First-principles data

crystal, symmetry, system, method, remark, result, measured
NbYN2, P6_3/mmc, -, r2SCAN, doubtful: the gap is so narrow that the bands may be crossed or inverted, calculated minimum direct energy gap 0.429 eV, -
ScAuS2, R-3m, -, DD-r2SCANH, -, calculated minimum direct energy gap 3.116 eV, -
Pb2HgS3, Cmcm, -, HSE06, -, calculated minimum direct energy gap 1.453 eV, -
MgB2GeO6, R-3, "(11-20) in-plane biaxial strain of +4.5%, no out-of-plane cell relaxation", HSE06, -, calculated minimum direct energy gap 5.911 eV, -
WCaRaBaO6, F-43m, -, HSE06, -, calculated minimum direct energy gap 4.299 eV, -
Ga2InN3, Imm2, "(100) in-plane biaxial strain of +2%, no out-of-plane cell relaxation", DD-PBE0, -, calculated minimum direct energy gap 1.163 eV, -
ordered Mg0.25Zn0.25Cd0.5Te, Cm, "(010) in-plane biaxial strain of +3%, no out-of-plane cell relaxation", HSE06, -, calculated minimum direct energy gap 1.642 eV, -
ordered In0.25Ga0.75As, Pmm2, "(010) in-plane biaxial strain of +1%, no out-of-plane cell relaxation", HSE06, -, calculated minimum direct energy gap 0.752 eV; strain energy per atom 2.461 meV per atom; average in-plane stress (tensile positive) 1.590 GPa, "In0.25Ga0.75As (alloy, F-43m): band gap = 1.18 eV (film, strained on GaAs, optical measurement)"
MoGaO4F, P4/nmm, at 4 GPa, HSE06, -, calculated minimum direct energy gap 4.789 eV, -
Ge2SiN4, Imma, -0.75% biaxial strain in the (001) plane, HSE06, -, calculated minimum direct energy gap 3.744 eV, -
Au2ThRb2Se4, C2/m, in the Rb2ThAu2Te4 lattice, HSE06, -, calculated minimum direct energy gap 1.851 eV, -
scheelite-type VYO4, I4_1/a, -, r2SCAN, -, calculated minimum direct energy gap 3.120 eV, VYO4 (I41/amd): optical gap = 4.0 eV (approximate absorption edge)
Al2CO, I-42d, -, DD-r2SCANH, -, calculated minimum direct energy gap 3.840 eV, -
SrAgP, P63/mmc, on the lattice of BaAgP, HSE06, -, calculated minimum direct energy gap 0.405 eV, -
GaCsSbH, P3m1, -, HSE06, -, calculated minimum direct energy gap 1.289 eV, -
Hf2N2Se, Immm, -, HSE06, -, calculated minimum direct energy gap 2.895 eV, -
Rb2AsOF5, I4mm, +0.5% (110) biaxial strain, HSE06, -, calculated minimum direct energy gap 5.474 eV, -
CaBa2SbBr2Cl, P4/mmm, in the Sr2CaSbBr2Cl lattice, HISS, -, calculated minimum direct energy gap 1.303 eV, -
ordered Ca0.5Ba0.5TiO3, Amm2, -, PBEsol, -, calculated minimum direct energy gap 2.635 eV, -
LiAlTe2, I4/mcm, -, GW (G0W0@r2SCAN), -, calculated minimum direct energy gap 2.210 eV, -
chalcopyrite ZnSiP2, I-42d, +2% biaxial strain in the (100) plane, HSE06, -, calculated minimum direct energy gap 2.110 eV, "unstrained ZnSiP2 (I-42d): smallest direct gap = 3.03 eV (80 K, thermoreflection)"
SnZnCu2S3Se, P1, -, HSE06, -, calculated minimum direct energy gap 1.197 eV, -
Mg3BN3, P6_3/m, -, DD-r2SCANH, -, calculated minimum direct energy gap 4.527 eV, -
CdPb2I6, P-31m, at 1.5 GPa, HSE06+D3, -, calculated minimum direct energy gap 3.210 eV, -
Th3N4, R-3m, -, B1WC, -, calculated minimum direct energy gap 2.941 eV, -
GaCl2I, C2/m, at 1.5 GPa, DD-RSH-CAM, -, calculated minimum direct energy gap 5.528 eV, -
Sb2SSeTe, P2_1/m, -, r2SCAN+D3(BJ), -, calculated minimum direct energy gap 0.451 eV, -
GeAsSe, Pnna, +2.25% uniaxial strain along [010], HSE06+D3(BJ), -, calculated minimum direct energy gap 2.427 eV, -
Y2BaO4, Cmcm, in the BaLa2O4 lattice, HSE06, -, calculated minimum direct energy gap 4.553 eV, -
AlBAs2, R3m, at 10 GPa, r2SCAN+D3(BJ), -, calculated minimum direct energy gap 1.079 eV, -
ordered ZnSn0.5Si0.5N2, I-4, -, optB88-vdW, -, calculated minimum direct energy gap 1.636 eV, -
BeTe, P4/nmm, -, LDA, -, calculated minimum direct energy gap 1.843 eV, "BeTe (zinc blende, F-43m): smallest direct gap = 4.1 eV (300 K, optical reflection)"